DFT results

RhPt3 [No. 139], Au replacing Rh, substituted fraction x = 1/8 by r²SCAN+rVV10 → substitutional energy 0.46 eV
Sr2CdAsSb [Cmc21], Si substituting for Sb, 1 in 6 by PET-OMAD-S (machine-learned potential) → substitutional energy 1.80 eV
HfZr2SnS8 [P3m1], Sb substituting for S (site 1 of 8), 1 in 24 by revTPSS (remark: doubtful: it includes the strain energy of another functional's geometry) → substitutional energy 2.05 eV
Sr8Bi4OF2 [No. 139], Se replacing Bi (14-fold site), substituted fraction x = 1/8 by PBEsol (remark: doubtful) → substitutional energy -0.77 eV
Cu2CdSiS2Te2 [No. 5], Bi replacing Te, substituted fraction x = 1/8 by r2SCAN → substitutional energy 1.53 eV
HgAt2 [No. 137], Cu replacing Hg, substituted fraction x = 1/8 by optB88-vdW (remark: doubtful: it includes the strain energy of another functional's geometry) → substitutional energy 0.74 eV
In5GaSe4S2 [No. 156], P replacing S (site 2 of 2), substituted fraction x = 1/6 by HSE06+D3(BJ) → substitutional energy 2.21 eV
Sc4C3 [No. 220], Sr replacing Sc, substituted fraction x = 1/16 by r2SCAN → substitutional energy 3.64 eV
Sr4BiTe3 [Pm-3m], I substituting for Te, 1 in 12 by rVV10 (remark: doubtful: it includes the strain energy of another functional's geometry) → substitutional energy -1.15 eV
CaY2Cu2Al7 [R-3m], Cd substituting for Al (6-fold site), 1 in 28 by HSE06 → substitutional energy 0.62 eV
rock-salt SnSe, Pb replacing Sn, substituted fraction x = 1/16 by SCAN+rVV10 (remark: doubtful: it includes the strain energy of another functional's geometry) → substitutional energy -0.35 eV
Hf6In2S [No. 225], Sn replacing In, substituted fraction x = 1/8 by vdW-DF2 (remark: doubtful) → substitutional energy 0.01 eV
TiPd2 [No. 139], W replacing Pd, substituted fraction x = 1/18 by vdW-DF-cx (remark: doubtful: it includes the strain energy of another functional's geometry) → substitutional energy 2.28 eV
Ga3Al5P5As3 [No. 8], Cd replacing Ga (site 3 of 3), substituted fraction x = 1/6 by BLYP (remark: doubtful: it includes the strain energy of another functional's geometry) → substitutional energy 1.30 eV
BaWO4 [No. 11], N replacing O (site 2 of 3), substituted fraction x = 1/16 by HSE06 (remark: doubtful: it includes the strain energy of another functional's geometry) → substitutional energy 4.87 eV
V5S8 [C2/m], Lu substituting for V (site 3 of 3), 1 in 10 by PBEsol → substitutional energy -1.03 eV
Ti2GeO6 [No. 15], Ga replacing Ge, substituted fraction x = 1/4 by PBEsol → substitutional energy 2.13 eV
Ir3Si [No. 140], Li replacing Si, substituted fraction x = 1/8 by HSE06 (remark: doubtful: it includes the strain energy of another functional's geometry) → substitutional energy 2.48 eV
CuSiO3 [No. 51], Mo replacing Si, substituted fraction x = 1/8 by r2SCAN (remark: not the ground state; doubtful: it includes the strain energy of another functional's geometry) → substitutional energy 4.42 eV
InGaNSb [No. 31], Si replacing N, substituted fraction x = 1/8 by MACE-MPA-0 (machine-learned potential) → substitutional energy -0.09 eV
Y3PbC [No. 221], Bi replacing Pb, substituted fraction x = 1/8 by r2SCAN → substitutional energy 0.14 eV
AuTlSb [No. 33], Ag replacing Tl (site 2 of 2), substituted fraction x = 1/8 by PET-OMat-S (machine-learned potential) → substitutional energy 0.58 eV
Mg2SiO4 [No. 227], Mn replacing Mg, substituted fraction x = 1/16 by r²SCAN+rVV10 → substitutional energy 2.50 eV
Cu3AsS4 [No. 31], Zn replacing As, substituted fraction x = 1/4 by PBEsol → substitutional energy -0.80 eV
Ca5Sn3H [No. 69], Cd replacing Ca (4-fold site), substituted fraction x = 1/20 by HSE06 (remark: doubtful: it includes the strain energy of another functional's geometry) → substitutional energy 0.66 eV
MgAg2GaF7 [No. 74], Cl replacing F (next to 1 Ga), substituted fraction x = 1/28 by LDA (remark: doubtful: it includes the strain energy of another functional's geometry) → substitutional energy 1.26 eV
Co2FeSi [No. 225], Li replacing Si, substituted fraction x = 1/8 by PET-OMat-S (machine-learned potential) → substitutional energy 0.98 eV
Li2ThAs2 [No. 164], Se replacing As, substituted fraction x = 1/18 by r²SCAN+SOC (remark: doubtful: it includes the strain energy of another functional's geometry) → substitutional energy -0.66 eV
Hf4ZnGaN2 [No. 187], Hg replacing Zn, substituted fraction x = 1/4 by r2SCAN → substitutional energy -0.06 eV
Ca3Mg7Zn4 [No. 12], Cd replacing Mg (3-fold site), substituted fraction x = 1/21 by SOGGA (remark: doubtful: it includes the strain energy of another functional's geometry) → substitutional energy -0.28 eV
Lu3Pd4 [No. 148], Cu replacing Pd (site 2 of 3), substituted fraction x = 1/16 by rev-vdW-DF2 → substitutional energy 1.29 eV
USb2 [P4/nmm], Bi substituting for Sb (8-fold site), 1 in 16 by MACE-MPA-0 (machine-learned potential) → substitutional energy 0.53 eV